Computed values

formula & symmetry & system & functional & remark & result \\
\hline
reaction CHNH* → HCN* + H* on RuAl(110) & - & - & non-spin-polarized r²SCAN+rVV10//rev-vdW-DF2 & the same calculation in rev-vdW-DF2 missed its lab check; these minima needn't be the lowest & ΔE‡_fwd relative to the local minimum adjoining the TS on the reactant side 1.244 eV; barrier of the reverse reaction from the nearest minimum on the product side of the transition state 1.563 eV \\
wurtzite CdSe & P63mc & vanadium (V, which isn't a vacancy) on Cd's site & HSE & this method missed its lab check & most positive stable charge state 1 e; lowest stable charge state 0.00 e \\
gas-phase ligand exchange between SiH2(CH3)2 and BH3 to form SiH3CH3 and BH2CH3 & - & - & PW6B95-D3(BJ)//ωB97X-D3(BJ) & not checked against measurements & molar reaction enthalpy ΔrH at T = 298 K -15.2 kJ/mol \\
otherwise unpassivated InP(110) surface & - & reaction Al(CH3)2* → AlCH3* + CH3* (decomposition of an adsorbed fragment; the group's CH3 moves to a surface In atom that is bonded to its site, and its Al atom bonds to a surface P atom that is two bonds from its site) at two bonded surface atoms (In-CH3 and P-Al(CH3)2), 1.47 nm² slab cell & rev-vdW-DF2//r²SCAN+rVV10 & not checked against measurements; the initial surface has a lower form; the surface rearranged as it relaxed & reaction energy (ΔE_rxn) 0.25 eV \\